Computed values

We ran r²SCAN on a regular Ge-Si bond near the interface of SiO2 on Ge(001) (0.2 Å into the amorphous SiO2 from interface 2, at a site bonded to 2 Ge + 1 O + 1 Si) (remark: one site in one model; one charge is only metastable; a lower state of another sort isn't counted; includes a wider rearrangement of the stack; the defect moves or rebonds away from this site; the same calculation in HSE06 missed its lab check) and found that its ε(+1/0) − E_VBM, Ge is -0.33 eV.
When an O vacancy near the interface of Al2O3 on Ge(001) (0.4 Å into the amorphous Al2O3 from interface 1, the upper (001) face of Ge against Al2O3) is calculated with TASK (remark: one site in one model; one charge is only metastable; includes a wider rearrangement of the stack; the carrier is trapped on other atoms nearby; its rebonding leaves an atom further out short of a bond; the same calculation in HSE06 missed its lab check), the ε(0/-1) − E_VBM, Ge is 1.28 eV and the ε(0/-2) − E_VBM, Ge is 0.88 eV.
When a near-interfacial V_Ge center in a GeO2-on-Ge(001) stack (2.1 Å into the Ge from interface 1, at a site bonded to 4 Ge) is calculated with HSE (remark: one site in one model; the defect moves or rebonds away from this site; includes a wider rearrangement of the stack; not converged with the cell's size; this method missed its lab check), the ε(0/-1) − E_VBM, Ge is 0.26 eV, the trap depth below the Ge conduction band, 0/-1 transition is 0.41 eV, the ε(0/-1) − E_VBM, a-GeO2 is 3.80 eV, the trap depth below the conduction band of amorphous GeO2, 0/-1 transition is 1.38 eV, the ε(-1/-2) − E_VBM, Ge is 0.45 eV and the trap depth below the Ge conduction band, -1/-2 transition is 0.21 eV.
We ran HSE on interstitial H near the interface of HfO2 on Ge(001) (0.2 Å into the Ge from interface 1, the upper (001) face of Ge against HfO2, bonded to 1 O at charge +1, bonded to 1 O at charge -1) (remark: one site in one model; one charge is only metastable; includes a wider rearrangement of the stack; its rebonding leaves an atom further out short of a bond; this method missed its lab check) and found that its ε(+1/0) − E_VBM, Ge is 3.13 eV, its trap depth below the Ge conduction band, +1/0 transition is -2.46 eV, its ε(+1/0) − E_VBM, a-HfO2 is 5.01 eV and its trap depth below the conduction band of amorphous HfO2, +1/0 transition is 0.54 eV.